{"formula": "Y2Ni8GaAl", "sg": "Cmmm", "case": "+0.5% biaxial strain in the (010) plane", "xc": "DFT (PBEsol)", "lattice parameter along the a axis [angstrom]": 4.956, "lattice parameter b [angstrom]": 8.319, "c [angstrom]": 7.971, "mass density [g/cm³]": 7.520, "⟨d_NN⟩ [angstrom]": 2.481, "shortest bond length from Al to its first coordination sphere [angstrom]": 2.421}